rev-vdW-DF2 gives vanadium on Ti's site in free-standing monolayer TiS3 (remark: a lower bound, as the guest's own compounds aren't counted; not checked against measurements) a formation energy in charge state 0, Ti-rich conditions, with V in equilibrium with bcc V of 1.48 eV and a formation energy in charge state 0, S-rich conditions, with V in equilibrium with bcc V of -2.68 eV.

ωB97M-V/SMD//B3LYP-D4 predicts that aqueous-phase Ge–Si bond scission by HF + H3O⁺ in the SiGe model cluster GeH2(SiH3)-SiH3 (3 further explicit waters, etchant at 1 mol/L, its parts already together, dissociative path) (remark: this method missed its lab check; ωB97M-V's barriers for Ge and SiGe are far above those from measured etch rates) has a ΔE‡_elec(gas) contribution to ΔG‡ (25 °C) of 90.2 kJ mol⁻¹, an implicit solvation contribution to the free energy barrier at 25 °C of 49.2 kJ mol⁻¹, a vibrational zero-point term in the activation Gibbs energy at T = 25 °C of -1.0 kJ mol⁻¹, a ΔH‡_thermal (25 °C, excl. ZPE) of 3.7 kJ mol⁻¹ and an entropic component of the activation free energy (−TΔS, 25 °C) of 44.9 kJ mol⁻¹.

PBEsol ΔSCF on r2SCAN+rVV10 geometries predicts that an N atom (bonded to 2 C and Si, and to Si of the surface) of intact adsorbed SiH3(NMe2) on clean NiSi(010) (Pnma setting, b the shortest axis) (coverage 0.89 per nm²) (remark: not checked against measurements; the thin slab distorts; the surface is metastable, as it has a lower form) has a core-level N 1s binding-energy shift (relative to N bonded to 2 C and Si in gaseous SiH3(NMe2), after adding the adsorbate-free surface's work function) of 0.43 eV.

HSE06 gives a Si vacancy with added H near the interface of HfO2/SiO2 on Si(001) (3.0 Å into the Si from interface 1, the upper (001) face of Si against SiO2) (remark: one site in one model) a total spin magnetization in charge state -1 of 0.00 Bohr magnetons, a shortest bond distance from the H atom, to a neighbouring Si, charge state -1 of 1.490 Å and a q_IAO(H), charge state -1 of -0.08 e.